Calculated properties

wurtzite ZnO (space group P63mc), Tc on Zn's site, charge +1, spin 2, about Cs symmetry, nucleus: Zn with 4 O at 1.95 to 2.01 Å, 3.06 Å from the atom with the most spin by DD-PBE0 on HSE06 geometries -> ⁶⁷Zn quadrupolar coupling constant C_Q 17.4 MHz, integrated spin magnetization in the atom's Voronoi volume 0.005 electrons